Simulation summary

According to rev-vdW-DF2, W_Si in NiSi(111) (Ni/Si-terminated, site depth 4.9 Å) (axes b < a < c) (remark: this method missed its lab check on pure metals) has a ΔE_sub (W from W(s), Si to Si(s)) of 2.99 eV.
According to rev-vdW-DF2, Ge-substituted Rh(100) (one host atom replaced in the top layer) (remark: this method missed its lab check on pure metals) has a ΔE_sub (Ge from Ge(s), Rh to Rh(s)) of -1.71 eV and an energy of the impurity at this site relative to the same kind of site 3.7 Å deep (negative means more stable here) of -1.14 eV.
According to rev-vdW-DF2, Pt_Mo in Mo(111) (site depth 5.2 Å) (remark: this method missed its lab check on pure metals) has a ΔE_sub (Pt from Pt(s), Mo to Mo(s)) of 0.49 eV.
According to rev-vdW-DF2, S_Ru in the first atomic plane of stepped Ru(10-15) (remark: this method missed its lab check on pure metals) has a ΔE for host + H2S(g) → host with S replacing one Ru + H2(g) + Ru(s) of -2.16 eV and an energy of the impurity at this site relative to the same kind of site 3.9 Å deep (negative means more stable here) of -3.89 eV.
According to rev-vdW-DF2, the Al/Sc-terminated (111) face of Al3Sc with one germanium atom substituted at a top-layer aluminum site (remark: this method missed its lab check on pure metals) has a ΔE_sub (Ge from Ge(s), Al to Al(s)) of -0.50 eV and an energy of the impurity at this site relative to the same kind of site 4.9 Å deep (negative means more stable here) of -0.50 eV.
According to r²SCAN+rVV10 on rescaled rev-vdW-DF2 geometries, a single Sn-for-Al substitution 4.2 Å under the mixed Al–Ni termination of NiAl(110) (remark: the same calculation in rev-vdW-DF2 missed its lab check on pure metals) has an energy to substitute tin for aluminum, with solid α-tin and solid aluminum as reservoirs of 1.69 eV.
According to r²SCAN+rVV10 on rescaled rev-vdW-DF2 geometries, Mn-substituted Ir(100) (one host atom replaced in the top layer) (remark: the same calculation in rev-vdW-DF2 missed its lab check on pure metals; the real surface reconstructs, unlike this one) has a substitution energy relative to an isolated Mn atom and bulk Ir of -4.64 eV and an energy of the impurity at this site relative to the same kind of site 3.8 Å deep (negative means more stable here) of -0.40 eV.
According to rev-vdW-DF2, Ta in place of one Si atom 6.1 Å below the Si-terminated CoSi2(111) surface (remark: this method missed its lab check on pure metals; the thin clean slab is slightly more stable with its upper planes slid) has a ΔE_sub (Ta from Ta(s), Si to Si(s)) of 0.51 eV.
According to BEEF-vdW on rescaled rev-vdW-DF2 geometries, Ir in place of one Si atom 3.1 Å below the Si-terminated C54-TiSi2(111) surface (axes a < b < c) (remark: the same calculation in rev-vdW-DF2 missed its lab check on pure metals; the clean surface is partly reconstructed) has a ΔE_sub (Ir from Ir(s), Si to Si(s)) of 0.28 eV and an energy of the impurity at this site relative to the same kind of site 4.4 Å deep (negative means more stable here) of -0.30 eV.
According to RPBE on rescaled rev-vdW-DF2 geometries, a single Ni-for-Al substitution 2.1 Å under the mixed Al–Co termination of CoAl(110) (remark: the same calculation in rev-vdW-DF2 missed its lab check on pure metals; magnetic, but relaxed without spin) has an E_sub (Ni replacing Al, vs. solid Al and FM solid Ni) of 1.63 eV and an energy of the impurity at this site relative to the same kind of site 4.1 Å deep (negative means more stable here) of -0.09 eV.
At the r²SCAN+rVV10 on rescaled rev-vdW-DF2 geometries level, F in place of one Ta atom 3.3 Å below the N-terminated ε-TaN(10-11) surface (F relaxes off the site) (remark: the same calculation in rev-vdW-DF2 missed its lab check on pure metals) shows a ΔE for host + HF(g) → host with F replacing one Ta + ½ H2(g) + Ta(s) of 4.36 eV.
At the RPBE on rescaled rev-vdW-DF2 geometries level, In substituting for one Ti atom at a depth of 1.3 Å in Al-terminated γ-TiAl(110) (indices of the four-atom cell) (remark: the same calculation in rev-vdW-DF2 missed its lab check on pure metals) shows a substitution energy of In for Ti (In referenced to gas-phase InH3 minus 3/2 H2, Ti to solid Ti) of -1.37 eV and an energy of the impurity at this site relative to the same kind of site 4.2 Å deep (negative means more stable here) of -0.66 eV.
According to r²SCAN+rVV10 on rescaled rev-vdW-DF2 geometries, a single O-for-Al substitution 4.4 Å under the mixed Al–Ir termination of IrAl(110) (O relaxes off the site) (remark: the same calculation in rev-vdW-DF2 missed its lab check on pure metals; a whole plane shifted sideways, so it may depend on the slab's size) has a ΔE for host + H2O(g) → host with O replacing one Al + H2(g) + Al(s) of 6.07 eV.
According to rev-vdW-DF2, substitutional In on one Si site 2.5 Å below the Si-terminated (112) surface of tetragonal MoSi2 (remark: this method missed its lab check on pure metals) has a substitution energy of In for Si (In referenced to gas-phase InH3 minus 3/2 H2, Si to solid Si) of 0.34 eV and an energy of the impurity at this site relative to the same kind of site 4.4 Å deep (negative means more stable here) of 0.28 eV.
According to RPBE on rescaled rev-vdW-DF2 geometries, As in place of one Cu atom 2.5 Å below the Cu(110) surface (remark: the same calculation in rev-vdW-DF2 missed its lab check on pure metals) has a substitution energy of As for Cu (As referenced to gas-phase AsH3 minus 3/2 H2, Cu to solid Cu) of -0.02 eV and an energy of the impurity at this site relative to the same kind of site 3.7 Å deep (negative means more stable here) of 0.05 eV.
At the RPBE on rescaled rev-vdW-DF2 geometries level, substitutional Ta on one Si site 1.9 Å below the Si-terminated NbSi2(10-12) surface (remark: the same calculation in rev-vdW-DF2 missed its lab check on pure metals) shows a ΔE_sub (Ta from Ta(s), Si to Si(s)) of 1.63 eV and an energy of the impurity at this site relative to the same kind of site 4.1 Å deep (negative means more stable here) of -0.14 eV.
At the r²SCAN+rVV10 on rescaled rev-vdW-DF2 geometries level, the O_Ru defect 0.2 Å beneath the CsCl-type RuSi(110) surface with mixed Ru/Si termination (O relaxes off the site) (remark: the same calculation in rev-vdW-DF2 missed its lab check on pure metals) shows a ΔE for host + H2O(g) → host with O replacing one Ru + H2(g) + Ru(s) of 1.09 eV and an energy of the impurity at this site relative to the same kind of site 4.2 Å deep (negative means more stable here) of -2.87 eV.
At the rev-vdW-DF2 level, As in place of one Si atom 3.0 Å below the Co/Si-terminated CoSi(100) surface (remark: this method missed its lab check on pure metals; the clean slab may be magnetic) shows a substitution energy of As for Si (As referenced to gas-phase AsH3 minus 3/2 H2, Si to solid Si) of 0.48 eV.
According to RPBE on rescaled rev-vdW-DF2 geometries, Ga_Pd in Pd(100) (site depth 3.9 Å) (remark: the same calculation in rev-vdW-DF2 missed its lab check on pure metals) has a substitution energy of Ga for Pd (Ga referenced to gas-phase GaH3 minus 3/2 H2, Pd to solid Pd) of -3.22 eV.
According to BEEF-vdW on rescaled rev-vdW-DF2 geometries, the O_Si defect in the topmost plane of the Si-terminated (011) surface of PtSi (axes b < a < c, O relaxes off the site) (remark: the same calculation in rev-vdW-DF2 missed its lab check on pure metals; a host atom moved far off its site; metastable, as the impurity lies lower away from the site) has a ΔE for host + H2O(g) → host with O replacing one Si + H2(g) + Si(s) of 1.06 eV and an energy of the impurity at this site relative to the same kind of site 5.1 Å deep (negative means more stable here) of -1.65 eV.
At the rev-vdW-DF2 level, C occupying a single Si vacancy 0.6 Å below the δ-Ni2Si(100) surface with Ni termination (axes b < a < c) (remark: this method missed its lab check on pure metals; the clean slab may be magnetic) shows a reaction energy for C substitution on the Si site, consuming CH4(g) and producing 2 H2(g) and Si(s) of 3.59 eV.
According to BEEF-vdW on rescaled rev-vdW-DF2 geometries, substitutional O on one Si site 4.5 Å below the Si-terminated IrSi(011) surface (axes b < a < c) (remark: the same calculation in rev-vdW-DF2 missed its lab check on pure metals) has a ΔE for host + H2O(g) → host with O replacing one Si + H2(g) + Si(s) of 4.77 eV.
According to rev-vdW-DF2, N substituting for one Al atom at a depth of 4.7 Å in Al-terminated θ-CuAl2(001) (N relaxes off the site) (remark: this method missed its lab check on pure metals; metastable, as a structure with a displaced host atom lies lower) has a substitution energy of N for Al (N referenced to gas-phase NH3 minus 3/2 H2, Al to solid Al) of 0.84 eV.
According to RPBE on rescaled rev-vdW-DF2 geometries, F in place of one W atom 5.1 Å below the Si-terminated tetragonal WSi2(112) surface (F relaxes off the site) (remark: the same calculation in rev-vdW-DF2 missed its lab check on pure metals) has a ΔE for host + HF(g) → host with F replacing one W + ½ H2(g) + W(s) of 4.03 eV.
According to BEEF-vdW on rescaled rev-vdW-DF2 geometries, Ge substituting for one Ni atom at a depth of 0.7 Å in Si-terminated NiSi2(111) (Ge relaxes off the site) (remark: the same calculation in rev-vdW-DF2 missed its lab check on pure metals) has a formation energy of substitutional Ge on the Ni site, referenced to solid Ge and ferromagnetic solid Ni of 1.63 eV and an energy of the impurity at this site relative to the same kind of site 3.8 Å deep (negative means more stable here) of -2.10 eV.
At the rev-vdW-DF2 level, Ni substituting for one Mo atom at a depth of 0.6 Å in Si-terminated Mo3Si(110) (remark: this method missed its lab check on pure metals) shows an E_sub (Ni replacing Mo, vs. solid Mo and FM solid Ni) of 0.42 eV and an energy of the impurity at this site relative to the same kind of site 4.1 Å deep (negative means more stable here) of -0.70 eV.